DFT results

Q: What does harmonic transition-state theory on r2SCAN+rVV10//rev-vdW-DF2 give for the reaction Ru(C2H5)Cp(CO)2* → Ru(cyclo[CCHCHCHCH])(C2H5)(CO)2* + H* on Ru(10-15) precovered with 1.8 (Cp) per nm² (1.69 nm² cell) (remark: the same calculation in rev-vdW-DF2 missed its lab check on clean surfaces' barriers; may be too fast, as any rise to the separated fragments isn't counted)?
A: The log10 of the forward rate constant in s⁻¹ (200 °C) is 12.4, the log10 of the forward rate constant in s⁻¹ (300 °C) is 12.2, the log10 of the forward rate constant in s⁻¹ (400 °C) is 12.1 and the log10 of the reaction probability per collision from the gas (300 °C, if the layer doesn't block it) is 0.0.

Q: What does harmonic transition-state theory on r2SCAN+rVV10//rev-vdW-DF2 give for CHCHN* → C2H2* + N* on the Al-terminated Ni2Al3(10-11) surface (remark: the same calculation in rev-vdW-DF2 missed its lab check on barriers; the surface itself rearranges; a much lower path may exist)?
A: The log10 of the forward rate constant in s⁻¹ (200 °C) is -0.2, the log10 of the forward rate constant in s⁻¹ (300 °C) is 2.1, the log10 of the forward rate constant in s⁻¹ (400 °C) is 3.8 and the log10 of the backward rate constant in s⁻¹ (300 °C, per site at unit coverages) is -9.5.